Calculations on Cs2NaTi3F12 (space group R-3m) with r2SCAN+U yield an effective density of valence states at 300 K of 5e+20 per cm³ and a distance to the next valence band of its spin of 0.14 eV.

Calculations on LaGa2Al (space group C2/m) with r²SCAN yield an electrons per atom (filled shells, Ga 4p) of 2.2, a band centre from the Fermi level (filled shells, Ga 4p) of -3.06 eV, an electrons per atom (filled shells, Al 3p) of 1.9 and a band centre from the Fermi level (filled shells, Al 3p) of -3.56 eV.

Calculations on Ca3Zn2In2 (space group Cmmm) with r²SCAN yield a plasma frequency of 5.35 eV, a rms Fermi velocity of 7.65 ×10⁵ m/s, a resistivity times mean free path of 13.7 ×10⁻¹⁶ Ω m², a lowest plasma frequency of 4.03 eV, a highest plasma frequency of 6.13 eV and a resistivity times mean free path along best axis of 10.2 ×10⁻¹⁶ Ω m².

Calculations on Fe2MnAl (space group P4mm) with r²SCAN yield a nearest neighbours (Fe–Fe) of 2.46 Å, a nearest neighbours (Fe–Al) of 2.56 Å and a nearest neighbours (Fe–Mn) of 2.56 Å.